Computed values

DFT (PBEsol) gives the band of the O-H stretch of weakly hydrogen-bonded OH bonded to Si (the higher in wavenumber of 2 such; 2 modes per cell) at the reacting site before the step O-H* + Hf(MeCp)2Me(OMe) → O-Hf(MeCp)Me(OMe)* + MeCpH on SiO2(101) (α-cristobalite, 4.9 single silanols/nm²) (1.6 nm² cell) an average bond length for the stretching mode of 0.979 Å.